DFT (LDA) gives Ba2FeNbO6 in P4/mmm, No. 123 (remark: not the ground state) a total magnetic moment per atom of 0.4 μ_B/atom. RPBE predicts that LiSrTiH6 in F-43m, No. 216 (-2% [111] uniaxial strain) has a total magnetic moment per atom of 0.1 μ_B/atom. DFT-HSE06 predicts that Nb4VN5 in C2/m, No. 12 (remark: not the ground state) has a total magnetic moment per atom of 0.2 μ_B/atom. DFT-PBEsol gives B2 CoFe in Pm-3m, No. 221 a total magnetic moment per atom of 2.2 μ_B/atom. Measurements on it find a saturation moment per atom of 2.35 μB (CsCl type (B2), atomically ordered). mBJ predicts that Pb2MnHgO4 in P4/mmm, No. 123 (under an applied pressure of 5 GPa) has a total magnetic moment per atom of 0.0 μ_B/atom. DFT-r2SCAN predicts that HfVTiO6 in P3m1, No. 156 has a total magnetic moment per atom of 0.1 μ_B/atom. rev-vdW-DF2 predicts that TaMo3S5Se3 in P3m1 (+2% biaxial strain in the (0001) plane) has a total magnetic moment per atom of 0.0 μ_B/atom. DFT-PBEsol gives MnCuSb in F-43m, No. 216 (in the unit cell of MnPtSb) a total magnetic moment per atom of 1.5 μ_B/atom. DFT (LDA) predicts that VSSe in P3m1, No. 156 (remark: doubtful) has a total magnetic moment per atom of 0.0 μ_B/atom. DFT-PBE gives Zr3Ni2Zn in Fd-3m, No. 227 a total magnetic moment per atom of 0.0 μ_B/atom. DFT-PBEsol predicts that V2Si3C5 in P3m1, No. 156 (in the unit cell of W2Si3C5) has a total magnetic moment per atom of 0.0 μ_B/atom. PBE+rVV10L gives VNbO4 in I-4m2 (spins alternating (110) planes) a total magnetic moment per atom of 0.0 μ_B/atom. DFT-r2SCAN predicts that FeNiB in Cm, No. 8 has a total magnetic moment per atom of 0.9 μ_B/atom. LDA+U predicts that CuZrWO6 in P42nm, No. 102 (+2% biaxial strain parallel to (110)) (remark: doubtful) has a total magnetic moment per atom of 0.1 μ_B/atom. PBE+U gives Mg3Mn9O16 in C2, No. 5 a total magnetic moment per atom of 0.2 μ_B/atom. WC predicts that GdYSi4 in I-4m2, No. 119 has a total magnetic moment per atom of 1.1 μ_B/atom.